First-principles data

- the reaction Ti(HN(CH3)2)(NH2)(Cp)* → Ti(NH2)(Cp)* + HN(CH3)2* on N/Ti-terminated TiN(100): harmonic transition-state theory on rev-vdW-DF2 (remark: this method missed its lab check on barriers) 200 °C forward rate constant, log10(k/s⁻¹) 11.3, 300 °C forward rate constant, log10(k/s⁻¹) 11.7, 400 °C forward rate constant, log10(k/s⁻¹) 12.0, log10 of the site-normalized backward rate constant in s⁻¹ at unit coverages, 300 °C 7.3
- amorphous In-Ga-Zn-O (In:Ga:Zn = 1:3:2), H atom (neighbours Ga at 1.55 Å (which has 3 O); nearest O at 2.49 and 2.52 Å) at an O vacancy holding one H (charge -1; as H on metal; the missing O was bonded to 2 Ga and 1 Zn; nearest metals Zn at 1.2 Å, Ga at 1.8 Å, Ga at 2.2 Å, Zn at 3.1 Å and Zn at 3.6 Å): HSE06 on r2SCAN geometries (remark: such values missed their lab check, which had only other elements; a learned potential made the glass; metals trap two of the electrons, and in HSE06 such forms are almost never as stable as charge +1; includes a lasting rearrangement of the glass) ²H quadrupole coupling C_Q (eQV_zz/h) 0.077 MHz, quadrupolar asymmetry parameter η<sub>Q</sub> 0.10
- bare Cu(100) slab, HfCl4 adsorbed on a full inhibitor layer of (dimethylamino)trimethylsilane (bound by SiMe3(NMe2) → SiC5H14N* + ½ H2; 2.0 per nm²), 1.01 nm² cell, gas at 10 Pa: transition-state theory on r2SCAN+rVV10 (remark: not checked against measurements; it binds more strongly between the inhibitors; rates may be too high at low temperature; with estimated vibrations) log10 of the equilibrium fractional coverage by the intact molecule at 250 °C, ignoring reactions -2.7
- neutral Ar atom interacting with a neutral Sc atom in vacuum, lowest electronic state found, spin-unrestricted: scalar-relativistic r2SCAN (remark: spin-contaminated, so the true ground state's may differ) twice the total spin projection (2S_z) at 0.45 Å 1, twice the total spin projection (2S_z) at 2.2 Å 1, twice the total spin projection (2S_z) at 2.4 Å 1, twice the total spin projection (2S_z) at 2.6 Å 1, twice the total spin projection (2S_z) at 2.8 Å 1, twice the total spin projection (2S_z) at 3 Å 1
- hexagonal La<sub>2</sub>O<sub>3</sub> (P-3m1), yttrium on the lanthanum site, net spin 0 μB at charge 0 and 1 μB at charge -1: hybrid DFT (HSE06) (remark: the host itself traps this carrier about as well) ε(1−/0) − E<sub>v</sub> 5.09 eV, E<sub>c</sub> − ε(1−/0) 0.14 eV
- Ge in place of one Si atom 4.5 Å below the Si-terminated hexagonal MoSi2(10-11) surface: r2SCAN+rVV10 on rescaled rev-vdW-DF2 geometries (remark: the same calculation in rev-vdW-DF2 missed its lab check on pure metals) Ge_Si defect formation energy with chemical potentials from solid Ge and solid Si 0.65 eV
- bare (001) surface of monoclinic HfO<sub>2</sub>, surface Hf atom (bonded to 6 O; 0.9 Å below the adsorbate-free surface's top heavy atom) beside reacted HCl (split into Cl (on Hf) and H (on O)), coverage 0.95 per nm²: r2SCAN ΔSCF on r2SCAN+rVV10 geometries (remark: its lab check passed, but had no case like this; the surface is metastable, as it has a lower form; other products may be lower; less sure for a transition metal in a compound) E<sub>B</sub>(Hf 4f7/2) − E<sub>B</sub>(substrate Hf 4f7/2) 0.04 eV, Hf 4f7/2 initial-state shift vs. the substrate line -0.15 eV, core-hole screening contribution to the Hf 4f7/2 BE shift relative to the substrate signal 0.19 eV
- elementary step SiHI<sub>3</sub>* → SiHI<sub>2</sub>* + I* over the silicon-terminated (021) facet of C49-phase TiSi<sub>2</sub> (axis convention a < c < b): RPBE//rev-vdW-DF2 (remark: the saddle is mainly another motion than the bond's breaking) saddle-point energy with respect to the gaseous reactant 0.66 eV
- gas-phase reaction Al(C2H5)2Br → Al(C2H5)(CH2)Br + CH3: a collision-limit estimate on ωB97M-V//PBE0-D3(BJ) with Lindemann falloff (remark: not checked against measurements) upper-limit log10 k (k in s⁻¹) at 300 °C with 100 Pa of N<sub>2</sub> as bath gas -12.4
- gaseous Ir(EtCp), name: (ethylcyclopentadienyl)iridium: binary-encounter-Bethe (BEB) theory on Hartree-Fock orbitals with an ωB97M-V threshold (remark: not checked against measurements; Hartree-Fock's electronic state may differ from DFT's) total electron impact ionisation cross-section at 8 eV 0.474 Å², total electron impact ionisation cross-section at 10 eV 1.30 Å², total electron impact ionisation cross-section at 12 eV 2.66 Å², total electron impact ionisation cross-section at 15 eV 5.02 Å², total electron impact ionisation cross-section at 20 eV 9.67 Å², total electron impact ionisation cross-section at 30 eV 16.4 Å²
- the reaction CH3CH2CH* → CH3CH2C* + H* on Sc/Si-terminated ScSi(010) (axes c < a < b): optB88-vdW//rev-vdW-DF2 (remark: the same calculation in rev-vdW-DF2 missed its lab check; the program warned about an electronic state) reaction barrier measured from the adsorbed reactant 0.88 eV
- reaction HCl + Ga(OH)<sub>2</sub>(NH<sub>2</sub>)(H<sub>2</sub>O) → NH<sub>3</sub> + GaCl(OH)<sub>2</sub>(H<sub>2</sub>O) in aqueous solution, undissociated molecules at 1 mol/L in pure water, no explicit solvent: DLPNO-CCSD(T)/CBS//B3LYP-D4 plus ωB97M-V/SMD solvation (remark: checked against only a few measurements) Δ<sub>r</sub>G(25 °C) -22.3 kJ/mol
- Lu-substituted wurtzite GaN (50% cation-site substitution), stress-free, one quasi-random Ga24Lu24N48 cell, single domain: DFT (r2SCAN) (remark: not checked against measurements) elastic tensor component C<sub>11</sub> 228 GPa, elastic tensor component C<sub>12</sub> 129 GPa, elastic tensor component C<sub>13</sub> 120 GPa, elastic tensor component C<sub>33</sub> 167 GPa, elastic tensor component C<sub>44</sub> 72 GPa
- Pd2Si (P-62m), randomly placed Pd vacancies, 5.8 per 100 lattice sites, or 9% of the Pd sites: DFT-PBEsol (remark: a cell changed shape, which a film might not allow) minimum interatomic distance r<sub>min</sub> for Si-Si pairs 2.86 Å, minimum interatomic distance r<sub>min</sub> for Si-Pd pairs 2.32 Å, minimum interatomic distance r<sub>min</sub> for Pd-Pd pairs 2.72 Å
- clean rutile SnO<sub>2</sub>(110) surface, ligand transfer O* + SOCl2 → O-SOCl* + Cl*, which hands Cl to a top Sn atom (originally bonded to 5 O), 1.29 nm² cell: ωB97M-V//r2SCAN+rVV10 (remark: not checked against measurements; sensitive to the slab's thickness) reactant adsorption energy before reaction (negative means binding) -1.02 eV, energy change from the separated reactants to the product -3.25 eV
- bare (111) face of Pt, one impact of a neutral 4 eV Xe atom, incident at 45° from the normal, on a line that passes 0.92 Å from Pt at the top and 1.05 Å from Pt at the top, slab at 0 K: r2SCAN molecular dynamics (remark: one trajectory, not a mean) residual kinetic energy of the retained atoms when the run ends at 436 fs 0.67 eV, potential energy change at the end of the simulation (436 fs) 0.79 eV, total energy absorbed by the damping that represents the bulk at the final time of 436 fs 0.36 eV
- I substituting for one Ta atom at a depth of 4.0 Å in Al-terminated Al<sub>3</sub>Ta(110), I relaxes off the site: BEEF-vdW on rescaled rev-vdW-DF2 geometries (remark: the same calculation in rev-vdW-DF2 missed its lab check on pure metals; a host atom moved far off its site) I_Ta defect formation energy with chemical potentials fixed by gas-phase HI minus ½ H<sub>2</sub> for I and the elemental solid for Ta 4.70 eV
- gas-phase reaction GeCl3(OAc) → GeCl3 + OAc: r2SCAN-D4//PBE0-D3(BJ) (remark: not checked against measurements) BDE at 298 K 323.0 kJ/mol
- gaseous Mo(CO)(PMe3), name: carbonyl(trimethylphosphine)molybdenum: ωB97M-V//ωB97X-D3(BJ) (remark: not checked against measurements; a ground state's spin is unsure; spin-contaminated) EA (adiabatic) 0.53 eV, anion vertical detachment energy 0.57 eV
- Ru(0001), with a full layer of H in fcc hollows, N atom (in C6H19N2Si, which has no bond to the surface; bonded to H, 2 C and Si) of reacted SiMe2(NMe2)2 (turned into C6H19N2Si (with H from the slab, with no bond to the surface)), coverage 0.99 per nm²: RPBE ΔSCF on r2SCAN+rVV10 geometries (remark: not checked against measurements; other products may be lower; the hole is probably overscreened in this small cell; a charge-transfer final state, so the main line may lie higher) ΔBE(N 1s) vs. N bonded to 2 C and Si in Me2Si(NMe2)2(g) after adding Φ of the adsorbate-free surface 3.14 eV
- gas-phase reaction GeCl(OiPr)3 → GeCl(OiPr)2 + OiPr: a collision-limit estimate on ωB97M(2)//PBE0-D3(BJ) (remark: not checked against measurements) log10(k∞,max/s⁻¹) at 200 °C -22.1, log10(k∞,max/s⁻¹) at 300 °C -14.6, log10(k∞,max/s⁻¹) at 400 °C -9.3
- the gas-phase reaction Hf(CH2tBu)Cl3 → HfCl3 + CH2tBu: r2SCAN-D4//PBE0-D3(BJ) (remark: not checked against measurements) BDE at 298 K 289.3 kJ/mol
- gas-phase conversion of TaBr<sub>5</sub> to Ta(SiCl<sub>3</sub>)Br<sub>4</sub> via silylation by SiHCl<sub>3</sub> with release of HBr: transition-state theory with Eckart tunneling on PBE0-D3(BJ)//ωB97X-D3(BJ) (remark: not checked against measurements) log₁₀[k<sub>∞</sub>(100 °C)/(cm³ molec⁻¹ s⁻¹)] -32.6, log₁₀[k<sub>∞</sub>(200 °C)/(cm³ molec⁻¹ s⁻¹)] -29.0, log₁₀[k<sub>∞</sub>(300 °C)/(cm³ molec⁻¹ s⁻¹)] -26.7, log₁₀[k<sub>∞</sub>(400 °C)/(cm³ molec⁻¹ s⁻¹)] -25.0
- amorphous Ta2O5 with 4.7 OH per nm², carrying the product of Mo(CO)6 → Mo(CO)5* + CO, reaction Mo(CO)5* + H2 → Mo(CO)4(H2)* + CO, 1.27 nm² cell: r2SCAN+rVV10 (remark: one patch of a glass that a learned potential made; the reference surface relaxed to a lower form; the saddle may be that of another motion; the slab has a lower form) Mo–H separation at the saddle point for the bond that forms 3.05 Å, d<sub>TS</sub>(Mo–C) of the bond cleaved in the reaction 3.68 Å, lower bound on the imaginary frequency of the transition state 54 cm⁻¹